Ni2PdCoFe4 [Amm2], +1.5% biaxial strain parallel to (001) by EAM (force field) => E(ε) − E(0) 3.115 meV per atom, avg. in-plane stress (+ = tension) 2.732 GPa